DFT-r2SCAN gives YbPdGe (space group #44) a cell volume per atom of 19.2 A^3/atom.